Calculated properties

When cleavage of SiCl3* into SiCl2* + Cl* on a δ-Ni2Si(100) slab (cell axes b < a < c) terminated by Ni and pre-covered by 13.4 Si per nm² (in-plane cell area 1.05 nm²) is calculated with RPBE//rev-vdW-DF2 (remark: the surface itself rearranges; the layer rearranges into a higher form than its reference, and a lower one may exist; the barrier may be too high, as the path starts above the reactants' lowest state; the saddle has no imaginary mode on a rigid slab), the Ea of the reverse step, with the products adsorbed apart as the reference is 1.29 eV. When a complex of a B-on-Si substitution and a P-on-Si substitution in hafnium silicate (space group I4_1/amd) (charge +1, spin 1/2, about Cs symmetry, nucleus: B with 4 O at 1.45 to 1.62 Å, part of the defect, 1.62 Å from the atom with the most spin) is calculated with r²SCAN on HSE06 geometries (remark: in a test radical the isotropic part was over 25% off the all-electron value), the ¹¹B isotropic HFCC is -16.0 MHz and the axial part b of the boron-11 hyperfine tensor (where A∥ = a + 2b) is 2.26 MHz. We ran ωB97M-V/SMD//B3LYP-D4 on the breaking of the Sn-O bond in a cluster model of SnO2, Sn(OH)F2-OSn(OH)3, on reaction with H3PO4 in the aqueous phase (explicit solvation by 3 further H2O, 1 mol dm⁻³ etchant, mechanism in which the metal first coordinates the new ligand) (remark: this method missed its lab check; includes the metal's uptake of water; the metal may hold too few waters; forms with a further bridge, which can be much lower, were left out) and found that its G(reactant complex) − G(separated reactants) at 25 °C is -119.9 kJ mol⁻¹, its Gibbs free energy of the first transition state (Sn-O bond formation) relative to the separated reactants at 25 °C is -107.5 kJ mol⁻¹, its Gibbs free energy of the intermediate (bond intact, new non-water ligand on the metal) relative to the separated reactants at 25 °C is -158.0 kJ mol⁻¹ and its G(product complex) − G(separated reactants) at 25 °C is -133.9 kJ mol⁻¹. When Al migration by the vacancy mechanism in VN (space group P-6m2) (starting from Al on N's site and a vacancy of N, whose lowest pair has Al moved to V's site) is calculated with r²SCAN (remark: not checked against measurements; a structure wasn't relaxed in its final electronic state; the host rearranges differently round the pair and the lone vacancy), the solute–vacancy binding energy (positive = attractive) is 0.91 eV. We ran r²SCAN molecular dynamics on one impact of a neutral 25 eV Kr atom on initially bare Si(100), with buckled dimers (p(2×2)), after adding 13.5 F per nm² (incident along the normal, aimed at a point 0.1 Å from the highest Si atom, on a line that passes 1.30 Å from F 0.8 Å above the top and 1.50 Å from F 0.6 Å above the top, slab at 0 K, depths below the host's highest atom, negative above it) (remark: the slab is thin for this impact; one trajectory, not a mean) and found that its projectile depth in the 88 fs snapshot is -1.13 angstrom, its projectile depth in the 130.3 fs snapshot is -1.38 angstrom, its projectile depth in the 171.8 fs snapshot is -1.73 angstrom, its projectile depth in the 212.2 fs snapshot is -2.09 angstrom, its projectile depth in the 253.8 fs snapshot is -2.50 angstrom and its projectile depth in the 295.8 fs snapshot is -2.91 angstrom. When the breaking of the Al-P bond in a cluster model of AlP, AlCl2(H2O)-PH2, on reaction with H3PO4 in the aqueous phase (3 addl. explicit H2O, 1 M etchant, alt. path (not lowest found), ligand association at the metal first) is calculated with PBE0-D3(BJ)/SMD//B3LYP-D4 (remark: this method missed its lab check; rough, as a constrained structure stands in for a saddle; the metal has fewer neighbors than in many solids, so may react far more easily than its film; the metal may hold too few waters; ωB97M-V's barriers on metals are below measured ones), the maximum Gibbs energy rise from the reactants or any minimum to a later transition state at 25 °C is 44.7 kJ mol⁻¹. We ran r²SCAN on cubic SrTiO3 (Pm-3m) doped with Nb on 6.25% of the Ti sites (1.0×10²¹ cm⁻³) (periodic neutral impurities, r2SCAN lattice of the undoped host) (remark: not checked against measurements; forms that distort the whole host were lower) and found that its spin–orbit coupling (SOC) contribution to the Fermi level position above the conduction band bottom for rigid-band filling of the pure host to the same electron density is 0.010 eV. We ran r²SCAN+rVV10 on a surface N atom (bonded to 3 Ga, and to Al of the adsorbate; 0.1 Å above the adsorbate-free surface's top heavy atom; one of 2 alike) beside reacted AlEt3 (split into C2H5Al (on Ga and N) and 2 × C2H5 (on Ga)) on GaN(10-10) (clean surface) (adsorption density 1.01 nm⁻²) (remark: other products may be lower) and found that its d_min(N–Ga) is 1.95 angstrom, its N-Ga bond length (max) is 2.04 angstrom and its N–Al(ads) bond length is 1.88 angstrom. We ran r²SCAN ΔSCF on r²SCAN+rVV10 geometries on an O atom (bonded to C and Ti) of intact adsorbed Ti(OiPr)4 on clean Cu(111) surface (adsorption density 0.67 nm⁻²) (remark: not checked against measurements; the hole is probably overscreened in this small cell; a charge-transfer final state, so the main line may lie higher) and found that its core-level O 1s binding-energy shift (relative to O bonded to C and Ti in gaseous Ti(OiPr)4, after adding the adsorbate-free surface's work function) is 0.89 eV and its final-state (screening) part of the O 1s shift (relative to O bonded to C and Ti in gaseous Ti(OiPr)4, after adding the adsorbate-free surface's work function) is -1.69 eV. When the reaction Cu(cyclo[CCHCHCHCH])(P(CH3)3)* → Cu(P(CH3)3)* + cyclo[CCHCHCHCH]* on Al/Cu-terminated θ-CuAl2(101) is calculated with harmonic transition-state theory on rev-vdW-DF2 (remark: this method missed its lab check on barriers), the base-10 logarithm of the forward reaction rate constant in s⁻¹ at 200 °C is 10.4, the base-10 logarithm of the forward reaction rate constant in s⁻¹ at 300 °C is 10.7, the base-10 logarithm of the forward reaction rate constant in s⁻¹ at 400 °C is 10.9 and the log10 of the backward rate constant in site⁻¹ s⁻¹ at 300 °C and unit coverages is 6.8. We ran rev-vdW-DF2 on Co(CO)3(NO) on the Al/Co-terminated CoAl(110) surface at an initial Co adatom coverage of 17.6 nm⁻² (in-plane cell area 0.91 nm²) (remark: this method missed its lab check on clean surfaces; it may split as it lands) and found that its E_ads (negative if bound) is -4.00 eV. When the transition state for diffusion of H into the stepped Ru(10-15) surface (the most weakly bound atom of an adsorbed layer of 9.9 H atoms/nm² (10 per cell), with the others left on the surface, between its most stable site on the surface and that up to 2.15 Å deep) is calculated with rev-vdW-DF2, the signed vertical distance of H above the clean slab's top atoms is -1.77 angstrom, the r(H–nearest Ru) is 1.68 angstrom, the r(H···H) to the closest other H in the layer is 2.89 angstrom and the AIM atomic charge q_H is -0.19 e.